Computed values

bare monoclinic HfO2(-111), surface Hf atom (bonded to 6 O, and to O of the adsorbate; 1.4 Å below the adsorbate-free surface's top heavy atom) beside adsorbed atomic O, coverage 0.76 per nm²
functional: PBEsol ΔSCF on r²SCAN+rVV10 geometries
remark: its lab check passed, but had no case like this; less sure for a transition metal in a compound
Hf 4f7/2 chemical shift referenced to the substrate's own Hf 4f7/2 line: 0.27 eV